crystal & space group & case & theory & result & experiment \\
\hline
TaNbP2 & Pmmn & - & r2SCAN meta-GGA & density 8.621 g/cm³; mean distance to the nearest neighbour 2.508 Å; lattice constant a 3.487 Å; lattice constant b 4.900 Å; lattice constant c 7.571 Å; mean distance from the P site to its 6 nearest neighbours 2.562 Å & - \\
KLiMoN2 & P-4m2 & - & DFT (PBE) & density 3.389 g/cm³; mean distance to the nearest neighbour 2.157 Å; lattice constant a 3.770 Å; lattice constant c 5.859 Å; mean distance from the Mo site to its 4 nearest neighbours 1.964 Å & - \\
Ni$_{4}$GeSi & P-6m2 & - & DFT (PBEsol) & density 8.432 g/cm³; mean distance to the nearest neighbour 2.322 Å; lattice constant a 3.921 Å; lattice constant c 4.963 Å; mean distance from the Ni site to its first shell of neighbours 2.514 Å & - \\
CdHg$_{4}$Te$_{5}$ & I-4m2 & - & DFT (PBE) & density 6.980 g/cm³; mean distance to the nearest neighbour 2.882 Å; lattice constant a 4.725 Å; lattice constant c 33.09 Å; mean distance from the Te site to its 4 nearest neighbours 2.884 Å & - \\
SrCaZr$_{2}$O$_{6}$ & P4/mmm & - & r2SCAN meta-GGA & density 4.788 g/cm³; mean distance to the nearest neighbour 2.230 Å; lattice constant a 4.130 Å; lattice constant c 8.258 Å; mean distance from the Ca site to its 12 nearest neighbours 2.904 Å & - \\
Ti$_{2}$VCN$_{2}$ & C2/m & C2/m-type ordering & DFT (PBEsol) & density 5.622 g/cm³; mean distance to the nearest neighbour 2.060 Å; lattice constant a 5.131 Å; lattice constant b 8.868 Å; lattice constant c 5.138 Å; β of the conventional cell 109.4 ° & - \\
Zn$_{3}$HgTe$_{4}$ & R3m & - & DFT (PBEsol) & density 6.369 g/cm³; mean distance to the nearest neighbour 2.649 Å; lattice constant a 4.368 Å; lattice constant c 42.94 Å; mean distance from the Zn site to its 4 nearest neighbours 2.648 Å & - \\
Cu$_{3}$PAs & Cmme & - & DFT (PBE) & density 5.906 g/cm³; mean distance to the nearest neighbour 2.344 Å; lattice constant a 7.629 Å; lattice constant b 7.870 Å; lattice constant c 5.555 Å; mean distance from the Cu site to its first shell of neighbours 2.475 Å & - \\
HfZrSi$_{2}$O$_{8}$ & C222 & - & DFT (PBE) & density 5.404 g/cm³; mean distance to the nearest neighbour 1.844 Å; lattice constant a 5.307 Å; lattice constant b 9.904 Å; lattice constant c 5.307 Å; mean distance from the Si site to its 6 nearest neighbours 1.850 Å & - \\
antifluorite Na$_{2}$S & Fm-3m & ε$_{biax}$ = +0.8% in the (001) plane & DFT (PBE) & density 1.815 g/cm³; mean distance to the nearest neighbour 2.852 Å; shortest distance from Na to its first shell of neighbours 2.852 Å; longest distance from Na to its first shell of neighbours 2.852 Å; strain normal to the (001) plane -0.453 % & unstrained Na2S (Fm-3m): density 1.9 g/cm³ \\
Ag$_{3}$Bi$_{2}$AsSe$_{6}$ & P-3m1 & - & r2SCAN meta-GGA & density 7.548 g/cm³; mean distance to the nearest neighbour 2.850 Å; lattice constant a 4.080 Å; lattice constant c 19.68 Å; mean distance from the As site to its 6 nearest neighbours 2.776 Å & - \\
TaSbO$_{5}$ & Cmcm & - & DFT (PBE) & density 4.884 g/cm³; mean distance to the nearest neighbour 1.902 Å; lattice constant a 7.495 Å; lattice constant b 9.284 Å; lattice constant c 7.479 Å; mean distance from the Sb site to its 5 nearest neighbours 1.907 Å & - \\